KTlCl2 [Fm-3m, cubic]
functional: PBEsol+SOC
hole mass (harmonic mean over directions): 1.525 m_e

LiBa3SrBi3O12 [R-3m]
functional: HSE
remark: doubtful
hole mass (harmonic mean over directions): 1.458 m_e